Computed values

CaSc2S4 (Pnma); r2SCAN; crystal density 2.95 g/cc; formation energy with respect to competing phases -5 meV per atom; E_coh 5.41 eV/atom
MgZnTe2 (I-42d), (110)-oriented surface; r2SCAN; VBM depth below vacuum 5.77 eV
CoNi2 (Cmcm); r2SCAN; net magnetic moment μ 1.12 Bohr magnetons per atom
AgCd3Pd(PO4)3 (C2/c), (010)-oriented surface, slab: large; the study of adsorption in HSE06+D4 (starting from r2SCAN+rVV10's structures); ΔE_ads(CO) at the HSE06-D4 level -0.48 eV
In12AlP13 (R3); HSE06; net magnetic moment μ 0.00 Bohr magnetons per atom
LaFe2Ge2 (I4/mmm), compare: mixture; PBEsol; GGA-PBEsol atomic volume 16.67 A^3/atom; PBEsol formation enthalpy ΔH_f at 0 K -0.495 eV/atom; largest atomic magnetic moment calculated with the PBEsol functional 0.00 μ_B
Ca3Ga (Pnma); r2SCAN; ΔE_f -0.30 eV/atom
Ag3Ge5As4P2 (I-42m), (103) surface; r2SCAN (remark: perhaps lowered by a distortion); surface energy γ 0.85 J/m2
Mg3Pd20Si6 (Fm-3m), (111) surface; r2SCAN; H adsorption energy (r2SCAN) -0.35 eV
Be2SiS2Br4 (Ibam); r2SCAN; Young's modulus 13 GPa
NaNi2ScO6 (C2/m); r2SCAN+U+rVV10; net magnetic moment μ 0.00 Bohr magnetons per atom
Hg3ZnTe4 (I-42m); HSE06; theoretical minimum direct energy gap 0.47 eV; theoretical band gap in the presence of spin-orbit coupling 0.17 eV
LiMnO4 (Cmcm), (112)-oriented surface; r2SCAN+rVV10; ionisation energy I at the semilocal level 8.34 eV; semi-local DFT electron affinity (EA) 6.71 eV
LiBe2InTe4 (I-4); HSE06; theoretical electronic band gap 2.04 eV
PrSm2TaO7 (Cmcm); PBE0 (remark: 4f levels left out); theoretical electronic band gap 5.87 eV
AgPdF4 (C2/m), (111)-oriented surface; r2SCAN; surface energy γ 0.40 J/m2